Within PBEsol, LaBiO2Te in I4mm, tetragonal (remark: doubtful) is found to have a static permittivity of 58. Within PBEsol, Lu2ScBiO6 in R3, rhombohedral is found to have a static permittivity of 26. Within r2SCAN, CdHOF in Pmn2_1, orthorhombic is found to have a static permittivity of 8. Within r2SCAN, ordered Ga0.4Sc0.6N in R3m, rhombohedral is found to have a static permittivity of 12.